## scission of surface-bound CC(O)CHC(C)O into surface-bound CHC(C)O and CCO on Rh(211) predosed with O to 5.6 atoms/nm², supercell area of 1.07 nm²
harmonic transition-state theory on RPBE//rev-vdW-DF2 results
remark: the layer rearranges into a higher form than its reference, and a lower one may exist; the search may have missed a lower arrangement of the layer
log10 of the forward rate coefficient in s⁻¹ at 200 °C: 5.5
log10 of the forward rate coefficient in s⁻¹ at 300 °C: 6.9
log10 of the forward rate coefficient in s⁻¹ at 400 °C: 7.9
log10(k_rev/s⁻¹) at 300 °C, per site at unit coverages: 2.2

## surface reaction [Ru(CH₃C(O)CHC(CH₂)O)(acac)]_ad → [Ru(acac)]_ad + [CH₃C(O)CHC(CH₂)O]_ad on the (101̄1) facet of Ru, acac: acetylacetonate
harmonic transition-state theory on r2SCAN+rVV10//rev-vdW-DF2 results
remark: the same calculation in rev-vdW-DF2 missed its lab check on barriers
log10 of the forward rate coefficient in s⁻¹ at 200 °C: -1.1
log10 of the forward rate coefficient in s⁻¹ at 300 °C: 1.8
log10 of the forward rate coefficient in s⁻¹ at 400 °C: 3.8

## MoO₂Br₂(a) → MoOBr₂(a) + O(a) on the Mo(110) surface with a preadsorbed bromine density of 3.6 atoms/nm², supercell area of 1.12 nm²
harmonic transition-state theory on RPBE//rev-vdW-DF2 results
remark: the layer rearranges into a higher form than its reference, and a lower one may exist; it may split as it lands; may be too fast, as any rise to the separated fragments isn't counted
log10 of the forward rate coefficient in s⁻¹ at 200 °C: 6.5
log10 of the forward rate coefficient in s⁻¹ at 300 °C: 7.6
log10 of the forward rate coefficient in s⁻¹ at 400 °C: 8.4

## surface reaction IrF₆_ads → IrF₅_ads + F_ads on Ir(111) with 5.8 × 10¹⁴ cm⁻² of preadsorbed CH₃, supercell area of 1.03 nm²
harmonic transition-state theory on optB88-vdW//rev-vdW-DF2 results
remark: the same calculation in rev-vdW-DF2 missed its lab check on clean surfaces' barriers; the saddle has no imaginary mode on a rigid slab; may be too fast, as any rise to the separated fragments isn't counted
log10 of the forward rate coefficient in s⁻¹ at 200 °C: 8.2
log10 of the forward rate coefficient in s⁻¹ at 300 °C: 8.9
log10 of the forward rate coefficient in s⁻¹ at 400 °C: 9.4
common logarithm of the reaction probability per surface collision from the gas phase at 300 °C, layer blocking not included: 0.0